{"compound": "ScAgGe", "space_group": "P-62m", "method": "r2SCAN, with independent particles", "k_film(365 nm)": 2.56, "index of refraction of the film at 365 nm": 2.48}
{"compound": "tetragonal Ga2GeMgN4", "space_group": "I-42m, #121", "method": "r2SCAN+rVV10", "lattice thermal conductivity along the a axis at 300 K from the Boltzmann transport equation with r2SCAN [W/m-K]": 91.58, "κph(300 K) parallel to b from the Peierls–Boltzmann equation at the r²SCAN level [W/m-K]": 91.58, "c-axis phonon thermal conductivity κph at T = 300 K (Boltzmann transport equation, r²SCAN meta-GGA) [W/m-K]": 92.67, "phonon mean-free-path at a normalised accumulated thermal conductivity of 0.5 at 300 K (Peierls–Boltzmann equation, r²SCAN) [nm]": 308.3, "average lattice thermal conductivity κL at 300 K without isotope scattering (Boltzmann transport equation, r2SCAN) [W/m-K]": 100.41, "four-phonon (4ph) share of scattering among the phonons responsible for heat transport at 300 K from the Peierls–Boltzmann equation in r2SCAN [%]": 2.4}